Computed values

- reaction Al(CH3CH(CH2)CH3)2(Cp)* → Al(CH3CH(CH2)CH3)2* + (Cp)* on Al-terminated θ-CuAl2(001): harmonic transition-state theory on RPBE//rev-vdW-DF2 (remark: an earlier saddle may be higher; no saddle was found on the path) log10 of the reverse rate constant in s⁻¹ at 300 °C, per site at unit coverages 6.0, log₁₀ of the surface reaction probability per collision from the gas phase at 300 °C -10.7
- NH(ads) → H(ads) + N(ads) on Rh(111) at 13.9 nm⁻² F precoverage, cell cross-section 1.01 nm^2: harmonic transition-state theory on optB88-vdW//rev-vdW-DF2 (remark: the same calculation in rev-vdW-DF2 missed its lab check on clean surfaces' barriers; an adsorbed atom has sunk below the surface) log10 of the reverse rate constant in s⁻¹ at 300 °C, per site at unit coverages 6.5